Calculated properties

formula & space group & method & Reuss bulk modulus at 300 K by r2SCAN [GPa] \\
\hline
YCaLiF₆ & P3 & r2SCAN, Reuss's bound at 300 K & 76.2 \\
NaOH & Pbcm & r2SCAN+rVV10, Reuss's bound at 300 K & 38 \\